DFT results

r2SCAN0 gives ZnLuPO (space group R-3m, No. 166) (-2.4% axial strain in the [1-100] direction) a calculated energy band gap of 2.41 eV.
HSE06 gives GaIn4As5 (space group Imm2, No. 44) (-3% axial strain in the [100] direction) a calculated energy band gap of 0.40 eV. In the lab, Ga0.2In0.8As (alloy, F-43m) shows a band gap of 0.51 eV (film, 300 K, direct; epitaxial single crystal on (100) GaAs, n = 1e17-1e18 cm-3, electroreflectance).
r2SCAN predicts that AlScIn2O6 (space group R-3, No. 148) has a calculated energy band gap of 3.01 eV.
HSE06 predicts that NiCo2Si3P6 (space group C2, No. 5) (remark: doubtful) has a calculated energy band gap of 0.29 eV.
PBEsol+D3(BJ) predicts that AgNO3 (silver nitrate) (space group R-3c, No. 167) (under +4.5% shear between [0001] and [11-20]) has a calculated energy band gap of 1.62 eV.
PBE0 gives AuFrS (space group Cmcm, No. 63) a calculated energy band gap of 2.90 eV.
HISS+SOC gives MgCd3Hg2Te6 (space group P3m1) a calculated energy band gap of 0.88 eV.
r2SCAN gives HfRb2IBr5 (space group I4mm, No. 107) a calculated energy band gap of 3.11 eV.
PBEsol predicts that VGe (space group Cm) (at 3 GPa) has a calculated energy band gap of 0.00 eV.
HSE06 predicts that antiperovskite Mg3NBi has a calculated energy band gap of 1.26 eV.
HSE06 predicts that VZnAgO4 (space group I-4, No. 82) has a calculated energy band gap of 3.61 eV.
HSE06 predicts that YNi2SiP (space group I4mm) has a calculated energy band gap of 0.00 eV.